Task: estimate the r2SCAN+rVV10 result for RuCpEt(CO)2 adsorbed on bare W(110) (associative (non-dissociative) adsorption at 0.88 nm⁻²).
Answer: shortest Ru-W bond length between adsorbate and surface 2.77 Å, shortest C-W bond length between adsorbate and surface 2.05 Å, shortest O-W bond length between adsorbate and surface 2.15 Å, shortest H-W bond length between adsorbate and surface 1.92 Å, largest Δd(Ru-C) on adsorption 0.278 Å and largest Δd(C-O) on adsorption 0.212 Å

Task: estimate the r2SCAN meta-GGA result for a Ga₂Se₃ monolayer in the α-In₂Se₃ structural family (under -1% biaxial strain, relaxed from a polar initial structure, fourfold-coordinated metal at the bottom and sixfold-coordinated metal on top) (remark: not checked against measurements).
Answer: lattice parameter 3.755 Å, thickness measured from the bottom atomic plane to the top atomic plane 6.32 Å, height of the middle anion above the metals' mean 0.358 Å, vertical 2D polarization (up is positive) -11.46 pC/m, electric potential of the vacuum above relative to the vacuum below -1.295 V and mean in-plane 2D stress (positive if tensile) -1.43 N/m

Task: estimate the harmonic transition-state theory on optB88-vdW//rev-vdW-DF2 result for the surface reaction AlHI_ads → AlI_ads + H_ads on single-crystal Mo(110) (remark: the same calculation in rev-vdW-DF2 missed its lab check on barriers).
Answer: 300 °C reverse rate constant per site at unit coverages, log10(k/s⁻¹) 11.1

Task: estimate the r2SCAN+rVV10//rev-vdW-DF2 result for the reaction Ru(CH2CHCHCH)(PhEt)* → Ru(PhEt)* + CH2CHCHCH* on Ru(10-15) (PhEt: ethylbenzene) (remark: this method puts whole depositions too far uphill).
Answer: ΔE of reaction with adsorbates at infinite separation -0.11 eV